DFT results

HSE06 predicts that V_O near the interfaces of a HfO2/SiO2 bilayer on Si(001) (2.6 Å into the amorphous SiO2 from interface 3, the second interface of SiO2 with HfO2, at a site bonded to 1 Hf + 1 Si) (remark: one site in one model; a metastable level; this method missed its lab check) has a transition level above valence band of Si (+1/0) of 0.34 eV, a transition level below conduction band of Si (+1/0) of 0.79 eV, a transition level above valence band of amorphous HfO2 (+1/0) of 3.56 eV, a transition level below conduction band of amorphous HfO2 (+1/0) of 2.00 eV, a transition level above valence band of amorphous SiO2 (+1/0) of 4.16 eV and a transition level below conduction band of amorphous SiO2 (+1/0) of 3.31 eV.
r2SCAN gives a Si dangling bond (backed by three Si, a centre of the Pb family) near the interface of SiO2 on Si(001) under 1.5% biaxial tension (0.9 Å into the Si from interface 1) (remark: one site in one model; one charge is only metastable; the same calculation in HSE06 failed its lab check) a transition level above valence band of Si (+1/0) of -0.30 eV and a transition level above valence band of Si (0/-1) of 0.54 eV.
r2SCAN gives threefold-coordinated Si atom bonded to two N and one O, close to the Si4O5N2/Si(001) interface (4.1 Å deep in a-Si4O5N2, measured from interface 1) (remark: one site in one model; one charge is only metastable; the same calculation in HSE06 missed its lab check) a transition level above valence band of Si (+1/0) of -0.46 eV and a transition level above valence band of Si (0/-1) of 1.07 eV.
HSE06 predicts that near-interface N vacancy in Si3N4/Si(001) (within a-Si3N4, 2.1 Å beyond interface 1, first shell of 3 Si) (remark: one site in one model; one charge is only metastable; this method missed its lab check) has a transition level above valence band of Si (0/-1) of 1.36 eV, a transition level below conduction band of Si (0/-1) of -0.23 eV, a transition level above valence band of amorphous Si3N4 (0/-1) of 2.82 eV and a transition level below conduction band of amorphous Si3N4 (0/-1) of 1.63 eV.